Calculated properties

rev-vdW-DF2 predicts that AlSiTe (space group R-3m) has an orientationally averaged effective hole mass (harmonic average) of 0.303 m0, a modulus of rigidity (Hill average) of 21.37 GPa, an E_VRH of 52.45 GPa, an elastic constant C11 of 94.98 GPa and an elastic constant C12 of 24.35 GPa.